Computed values

Compound & System & Method & Remark & Mean nearest-neighbour distance of calcium [Å] & Shortest distance from Ca to an atom in its first coordination shell [Å] & Longest bond distance from Ca to its first coordination shell [Å] & Ca off-centering distance [Å] & Average nearest-neighbor distance of the replaced atom in the undoped crystal [Å] & Computed band gap change due to dopant-induced lattice strain alone [eV] \\
\hline
GaSb (F-43m) with Ca on 3.12% of the Ga sites (5.5×10²⁰ cm⁻³) & periodic array of neutral dopants, at the undoped r2SCAN+rVV10 lattice, site symmetry 3m & DFT-r2SCAN & not checked against measurements; another form is close in energy, and other methods may prefer it & 3.174 & 2.949 & 4.439 & 2.23 & 2.643 & -0.030 \\